First-principles data

With r2SCAN, we obtain for a substitutional Te atom (Te_Si) in diamond cubic silicon (remark: may be far off, from a poor partition) a tellurium Bader net charge at a total defect charge of +2 of -0.64 e, a tellurium Bader net charge at a total defect charge of +1 of -0.55 e and a tellurium Bader net charge at a total defect charge of 0 of -0.50 e.
Calculations on Te on C's site in C (Fd-3m) with r2SCAN (remark: this charge state isn't settled) yield a tellurium Bader net charge at a total defect charge of +2 of 2.12 e, a tellurium Bader net charge at a total defect charge of +1 of 1.92 e and a tellurium Bader net charge at a total defect charge of -1 of 2.18 e.